{"formula": "InGaTeO6", "sg": "P321", "xc": "G0W0 with the Bethe-Salpeter equation (from r²SCAN)", "theoretical E_g^opt (G0W0+BSE) [eV]": 3.49, "energy of the lowest-lying direct excitonic state at the G₀W₀+BSE level [eV]": 3.49, "theoretical binding energy of the exciton associated with the optical gap [eV]": 0.21}